First-principles data

Crystal & Space group & Case & Theory & Remark & Result \\
\hline
α-cristobalite SiO2(101) with 4.9 single silanols per nm² & - & C atom (bonded to H, O and 2 C; one of 4 alike) of intact adsorbed Zr(OiPr)4, coverage 0.61 per nm² & r²SCAN ΔSCF on r²SCAN+rVV10 geometries & not checked against measurements; at best metastable, as a reacted form is lower & core-level C 1s binding-energy shift (relative to C bonded to H, O and 2 C in gaseous Zr(OiPr)4) -0.36 eV; initial-state part of the C 1s shift (relative to C bonded to H, O and 2 C in gaseous Zr(OiPr)4) 0.30 eV; final-state (screening) part of the C 1s shift (relative to C bonded to H, O and 2 C in gaseous Zr(OiPr)4) -0.66 eV \\
hydroxylated (010) surface of β-Ga2O3 with OH densities of 5.8 nm⁻² (terminal) and 5.8 nm⁻² (bridging) & - & C atom (in C4H10GaO; bonded to 2 H, O and C) of the adsorbed product of the step O-GaEt2* + N2O → O-GaEt(OEt)* + N2 (earlier: GaEt3 binds at O-H and loses Et as C2H6), surface concentration Γ = 0.73 nm⁻² & PBEsol ΔSCF on r²SCAN+rVV10 geometries & not checked against measurements; the product may have lower forms & C 1s core-level shift with respect to C bound to 3 H and one C in gas-phase triethylgallium 0.90 eV \\
adsorbate-free Ir (111) facet & - & C atom (bonded to 3 C) of intact adsorbed (1,5-cyclooctadiene)(ethylcyclopentadienyl)iridium, surface concentration Γ = 0.63 nm⁻² & PBEsol ΔSCF on r²SCAN+rVV10 geometries & not checked against measurements; partly dissociated, with a bond stretched by over 18%; a charge-transfer final state, so the main line may lie higher & core-level C 1s binding-energy shift (relative to C bonded to 3 C and Ir in gaseous Ir(EtCp)(cod), after adding the adsorbate-free surface's work function) -1.22 eV \\
W(110), with half a layer of O in threefold hollows (2×1) & - & C atom (in C2H6N; bonded to 3 H and N; one of 2 alike) of the adsorbed product of the step Ti(NMe2)4 → Ti(NMe2)3* + NMe2*, coverage 0.88 per nm² & r²SCAN ΔSCF on r²SCAN+rVV10 geometries & not checked against measurements; the product may have lower forms & core-level C 1s binding-energy shift (relative to C bonded to 3 H and N in gaseous Ti(NMe2)4, a mean over 8 such atoms, after adding the adsorbate-free surface's work function) -0.51 eV; initial-state part of the C 1s shift (relative to C bonded to 3 H and N in gaseous Ti(NMe2)4, a mean over 8 such atoms, after adding the adsorbate-free surface's work function) 1.56 eV; final-state (screening) part of the C 1s shift (relative to C bonded to 3 H and N in gaseous Ti(NMe2)4, a mean over 8 such atoms, after adding the adsorbate-free surface's work function) -2.07 eV \\
hydroxylated monoclinic HfO2(-111), with 2.3 terminal OH and 2.3 bridging OH per nm² & - & C atom (in C9H23HfN3; bonded to 2 H, N and C; one of 2 alike) of the adsorbed product of the step O-Hf(NEtMe)3* + O → O-Hf(NEtMe)2(NMeCHMe)* + OH (earlier: Hf(NEtMe)4 binds at O-H and loses NEtMe as HNEtMe), coverage 0.76 per nm² & r²SCAN ΔSCF on r²SCAN+rVV10 geometries & not checked against measurements; the product may have lower forms & E_B(C 1s) − E_B(C 1s of C bonded to 2 H, N and C in gas-phase Hf(NEtMe)4) -0.45 eV; C 1s initial-state shift vs. C bonded to 2 H, N and C in gas-phase Hf(NEtMe)4 0.64 eV; ΔBE_FS of C 1s relative to C bonded to 2 H, N and C in gaseous Hf(NEtMe)4 -1.09 eV \\
gaseous trimethylborane (BMe3) & - & C atom (bonded to 3 H and B; one of 3 alike), gas phase, single molecule & all-electron r²SCAN ΔSCF on r²SCAN+rVV10 geometries & - & XPS chemical shift of C 1s vs. C bonded to 4 H in CH4(g) -0.96 eV \\
hydroxylated (111) surface of bixbyite-type In2O3 with a bridging OH coverage of 3.4 nm⁻² & - & C atom (in C12H33HfN4; bonded to 2 H, N and C; C-N 1.46 Å, C-C 1.52 Å; one of 2 alike) of reacted Hf(NEtMe)4 (turned into C12H33HfN4 (with H from the slab, on O)), surface concentration Γ = 0.56 nm⁻² & r²SCAN ΔSCF on r²SCAN+rVV10 geometries & not checked against measurements; other products may be lower & E_B(C 1s) − E_B(C 1s of C bonded to 2 H, N and C in gas-phase Hf(NEtMe)4) -0.86 eV; C 1s initial-state shift vs. C bonded to 2 H, N and C in gas-phase Hf(NEtMe)4 0.11 eV; ΔBE_FS of C 1s relative to C bonded to 2 H, N and C in gaseous Hf(NEtMe)4 -0.97 eV \\
bare GaAs(110) & - & C atom (bonded to 3 H and C) of intact adsorbed Pt(MeCp)Me3, coverage 0.74 per nm² & HSE06 ΔSCF on r²SCAN+rVV10 geometries & not checked against measurements; partly dissociated, with a bond stretched by over 18% & core-level C 1s binding-energy shift (relative to C bonded to 3 H and C in gaseous Pt(MeCp)Me3) -0.87 eV \\
hydroxylated hexagonal La2O3(0001) with a surface OH concentration of 10.0 × 10¹⁴ cm⁻² & - & C atom (in C4H10AlO; bonded to 3 H and C; one of 2 alike) of the adsorbed product of the step O-H* + AlMe2(OiPr) → O-AlMe(OiPr)* + CH4, surface concentration Γ = 0.83 nm⁻² & r²SCAN ΔSCF on r²SCAN+rVV10 geometries & not checked against measurements; one of several forms of this termination; the surface is metastable, as it has a lower form; the product may have lower forms; a little less sure, as it converged slowly & carbon 1s core-electron binding energy shift (ΔCEBE) relative to C bonded to 3 H and one C in gaseous (CH3)2AlOCH(CH3)2 -1.31 eV; final-state part of the C 1s core-level shift relative to C bonded to 3 H and C in gas-phase AlMe2(OiPr) -0.90 eV \\
adsorbate-free Ta (110) facet & - & C atom (in C3H9Si; bonded to 3 H and Si, and to Ta of the surface; one of 2 alike) of reacted SiMe3Cl (split into C3H9Si (on Ta) and Cl (on Ta)), surface concentration Γ = 0.81 nm⁻² & RPBE ΔSCF on r²SCAN+rVV10 geometries & not checked against measurements; other products may be lower & C 1s CLS (reference: C bonded to 3 H and Si in gaseous SiMe3Cl, adsorbate-free surface WF added) -1.49 eV \\
adsorbate-free Co (0001) facet & - & C atom (bonded to H, 2 C and Ru; C-C 1.42 Å, C-Ru 2.20 Å; one of 6 alike) of intact adsorbed (benzene)(1,3-cyclohexadiene)ruthenium, surface concentration Γ = 1.19 nm⁻² & RPBE ΔSCF on r²SCAN+rVV10 geometries & not checked against measurements; partly dissociated, with a bond stretched by over 18%; a charge-transfer final state, so the main line may lie higher & core-level C 1s binding-energy shift (relative to C bonded to H, 2 C and Ru in gaseous Ru(C6H6)(chd), a mean over 6 such atoms, after adding the adsorbate-free surface's work function) -0.44 eV \\
(OH + H)/Si(100)-(2×1) (one pair per dimer, all OH on one side of the row) & - & C atom (in a molecule with no bond to the surface; bonded to 2 H, O and C) of intact adsorbed SiMe3(OEt), surface concentration Γ = 0.85 nm⁻² & PBEsol ΔSCF on r²SCAN+rVV10 geometries & not checked against measurements; the surface is metastable, as it has a lower form & core-level C 1s binding-energy shift (relative to C bonded to 2 H, O and C in gaseous SiMe3(OEt)) -0.30 eV \\
bare TiN(100) surface & - & C atom (in C6H14N; bonded to 3 H and C; one of 4 alike) of the adsorbed product of the step SiH3(NiPr2) → SiH3* + NiPr2*, surface concentration Γ = 0.86 nm⁻² & RPBE ΔSCF on r²SCAN+rVV10 geometries & not checked against measurements; the product may have lower forms; the hole is probably overscreened in this small cell & C 1s binding energy shift with respect to C bound to 3 H and another C in gaseous SiH3(NiPr2) (adsorbate-free surface's work function added) -2.34 eV \\
4H-SiC & P63mc & Be on Si's site next to Cl on C's site, 4H polytype, charge +1, on the C site with 4 Si at 1.89 Å and the Si site with 4 C at 1.89 to 1.90 Å, atom: C with 1 Be at 1.80 Å and 3 Si at 1.85 Å, 1.8 Å from the defect & r²SCAN ΔSCF & such values missed their lab check & carbon 1s core-electron binding energy minus its value at the same site in the defect-free lattice -0.49 eV; C 1s BE shift referenced to the mean over C sites in the pristine host -0.47 eV; initial-state contribution to the C 1s core-level shift relative to the same site in the perfect crystal -0.50 eV; final-state relaxation contribution to the C 1s BE shift from the perfect-lattice value at the same site 0.01 eV \\
NH2/NH-terminated β-Si3N4(10-10) with 4.5 NH2 nm⁻² and 4.5 NH nm⁻² & - & C atom (in C5H7O2, which has no bond to the surface; bonded to O and 2 C; one of 2 alike) of reacted acetylacetone (enol) (split into C5H7O2 (with no bond to the surface) and H (on N)), surface concentration Γ = 0.76 nm⁻² & PBEsol ΔSCF on r²SCAN+rVV10 geometries & not checked against measurements; other products may be lower & C 1s core-level shift (CLS) vs. C bonded to O and 2 C in gas-phase Hacac (C–O 1.25 Å, C–C 1.43–1.50 Å) -2.09 eV \\
bare Ru(0001) & - & C atom (bonded to 3 H and C, and to Ru of the surface) of intact adsorbed Mo(NtBu)2(NMe2)2, coverage 0.63 per nm² & PBEsol ΔSCF on r²SCAN+rVV10 geometries & not checked against measurements; partly dissociated, with a bond stretched by over 18% & core-level C 1s binding-energy shift (relative to C bonded to 3 H and C in gaseous Mo(NtBu)2(NMe2)2, after adding the adsorbate-free surface's work function) -0.44 eV \\
adsorbate-free Rh (111) facet & - & C atom (in CO; bonded to O, and to 3 Rh of the surface) of the adsorbed product of the step Ni(CO)4 → Ni(CO)3* + CO*, surface concentration Γ = 1.01 nm⁻² & PBEsol ΔSCF on r²SCAN+rVV10 geometries & not checked against measurements; the product may have lower forms & C 1s BE shift (adsorbate-free surface WF added, ref. C bound to O and Ni in Ni(CO)4 gas) -3.31 eV \\
hydroxylated anatase TiO2(001), with 4.7 terminal OH per nm² & - & C atom (in C11H24N3Zr; bonded to H, 2 C and Zr; one of 5 alike) of reacted ZrCp(NMe2)3 (turned into C11H24N3Zr (with H from the slab, on O)), coverage 0.78 per nm² & r²SCAN ΔSCF on r²SCAN+rVV10 geometries & not checked against measurements; the real surface's full reconstruction is left out; other products may be lower & carbon 1s core-level binding-energy shift relative to carbon bonded to H, 2 carbon and Zr in gaseous cyclopentadienyltris(dimethylamino)zirconium -0.12 eV; initial-state part of the C 1s shift (relative to C bonded to H, 2 C and Zr in gaseous ZrCp(NMe2)3) 0.77 eV; final-state (screening) part of the C 1s shift (relative to C bonded to H, 2 C and Zr in gaseous ZrCp(NMe2)3) -0.89 eV \\
amorphous Al2O3 surface at a coverage of 7.2 OH per nm² & - & C atom (bonded to 2 H, N and C; one of 8 alike) of intact adsorbed Hf(NEt2)4, surface concentration Γ = 0.45 nm⁻² & HSE06 ΔSCF on r²SCAN+rVV10 geometries & not checked against measurements; one small patch, and a learned potential made the glass; the surface is metastable, as it has a lower form; at best metastable, as a reacted form is lower & core-level C 1s binding-energy shift (relative to C bonded to 2 H, N and C in gaseous Hf(NEt2)4, a mean over 8 such atoms) -0.87 eV \\
bare Cu2O(111) surface & - & C atom (bonded to 3 H and N; one of 4 alike) of intact adsorbed SiMe2(NMe2)2, surface concentration Γ = 0.81 nm⁻² & r²SCAN ΔSCF on r²SCAN+rVV10 geometries & not checked against measurements; another termination may be more stable; the surface is metastable, as it has a lower form & ΔBE(C 1s) relative to C bonded to 3 H and 1 N in Me2Si(NMe2)2(g) -0.16 eV; initial-state shift ΔE_init(C 1s) relative to C bonded to 3 H and N in a free SiMe2(NMe2)2 molecule 1.41 eV; C 1s ΔE_B, final-state part (ref. C bonded to 3 H and 1 N in SiMe2(NMe2)2 gas) -1.57 eV \\
adsorbate-free Cu (111) facet & - & C atom (in C2H6N; bonded to 3 H and N; one of 4 alike) of the adsorbed product of the step Ti(NMe2)3* → Ti(NMe2)2* + NMe2* (earlier: Ti(NMe2)4 dissociates at its bond to NMe2), surface concentration Γ = 1.14 nm⁻² & RPBE ΔSCF on r²SCAN+rVV10 geometries & not checked against measurements; the product may have lower forms & core-level C 1s binding-energy shift (relative to C bonded to 3 H and N in gaseous Ti(NMe2)4, a mean over 8 such atoms, after adding the adsorbate-free surface's work function) -0.98 eV \\
SiO2/4H-SiC(11-20) & - & C atom (bonded to 1 C at 1.56 Å and 3 Si at 1.92 to 1.95 Å; 1.7 Å from the defect's centre; 5.5 Å into the 4H-SiC from the interface) at a Si vacancy (charge +1; spin moment 1 μB; 6.8 Å into the 4H-SiC from the interface) in a stack & r²SCAN ΔSCF on HSE06 geometries & atoms' shifts narrowly missed their lab check; one small model of the interface; the mean of any spin-split line; atoms move off their sites & C 1s CLS vs. the mean BE inside defect-free 4H-SiC 1.08 eV \\
bare GaN(10-10) surface & - & C atom (bonded to 3 H and C; one of 3 alike) of intact adsorbed AlEt3, surface concentration Γ = 1.01 nm⁻² & HSE06 ΔSCF on r²SCAN+rVV10 geometries & not checked against measurements; at best metastable, as a reacted form is lower & shift in carbon 1s binding energy from that of carbon bonded to 3 H and one C in the gas-phase AlEt3 monomer -0.46 eV \\
hydroxylated wurtzite ZnO(0001) with a bridging OH density of 5.6 × 10¹⁴ cm⁻² & - & C atom (in C2H5OZn; bonded to 3 H and C) of the adsorbed product of the step O-ZnEt* + N2O → O-Zn(OEt)* + N2 (earlier: ZnEt2 binds at O-H and loses Et as C2H6), surface concentration Γ = 0.92 nm⁻² & PBEsol ΔSCF on r²SCAN+rVV10 geometries & not checked against measurements; the slab has an unscreened polarization field; the product may have lower forms & C 1s core-level shift (CLS) relative to C bonded to 3 H and C in gas-phase ZnEt2 -2.51 eV \\